- Ba2LaInS5 (Cmc2_1), T = 300 K: r2SCAN+rVV10 median free path (heat carriers) 8.9 nm, median speed (heat carriers) 1.7 km/s, median lifetime (heat carriers) 5.9 ps
- ordered TiGe0.75Si0.25 (P2_1/m), T = 600 K: r²SCAN median free path (heat carriers) 27 nm, median speed (heat carriers) 3.3 km/s, median lifetime (heat carriers) 7.0 ps
- ZnTe6O13 (R-3), T = 300 K: r²SCAN median free path (heat carriers) 14 nm, median speed (heat carriers) 2.3 km/s, median lifetime (heat carriers) 6.6 ps
- CdS (cadmium sulfide) (R3m), T = 300 K: r2SCAN+rVV10 median free path (heat carriers) 100 nm, median speed (heat carriers) 1.8 km/s, median lifetime (heat carriers) 52 ps
- CoZrBr6 (C2/c), T = 300 K: r2SCAN+U+rVV10 median free path (heat carriers) 16 nm, median speed (heat carriers) 1.5 km/s, median lifetime (heat carriers) 9.4 ps
- Ba2Zn2Bi2O (P6_3/mmc), T = 300 K: r2SCAN+rVV10 median free path (heat carriers) 21 nm, median speed (heat carriers) 1.6 km/s, median lifetime (heat carriers) 13 ps
- BaSrGaGeN (P21/m), at 300 K: r2SCAN+rVV10 median free path (heat carriers) 31 nm, median speed (heat carriers) 2.2 km/s, median lifetime (heat carriers) 13 ps
- hexagonal YPO4 (P6222), at 600 K: r²SCAN median free path (heat carriers) 7.2 nm, median speed (heat carriers) 3.4 km/s, median lifetime (heat carriers) 1.9 ps
- FeSi (iron monosilicide) (Pm-3m), T = 300 K: r²SCAN median free path (heat carriers) 25 nm, median speed (heat carriers) 3.8 km/s, median lifetime (heat carriers) 6.4 ps
- Ba2CrSbO6 (Fm-3m), at 600 K: r2SCAN+U median free path (heat carriers) 30 nm, median speed (heat carriers) 3.4 km/s, median lifetime (heat carriers) 6.3 ps
- AgInGeS4 (I-4), T = 300 K: r2SCAN+rVV10 median free path (heat carriers) 40 nm, median speed (heat carriers) 1.7 km/s, median lifetime (heat carriers) 21 ps
- MgGeN2 (magnesium germanium nitride) (I-42d), T = 300 K: r²SCAN median free path (heat carriers) 190 nm, median speed (heat carriers) 4.8 km/s, median lifetime (heat carriers) 36 ps
- Ca4PdO6 (R-3c), T = 600 K: r²SCAN median free path (heat carriers) 5.8 nm, median speed (heat carriers) 3.4 km/s, median lifetime (heat carriers) 1.5 ps
- Gd3(BO3)2F3 (C2/c), T = 600 K: r²SCAN median free path (heat carriers) 7.1 nm, median speed (heat carriers) 2.7 km/s, median lifetime (heat carriers) 2.1 ps
- Cu2CdSnTeSe3 (Cm), T = 300 K: r2SCAN+rVV10 median free path (heat carriers) 130 nm, median speed (heat carriers) 1.9 km/s, median lifetime (heat carriers) 61 ps
- Mn2CoGa (Imm2), T = 300 K: r²SCAN median free path (heat carriers) 16 nm, median speed (heat carriers) 2.7 km/s, median lifetime (heat carriers) 6.0 ps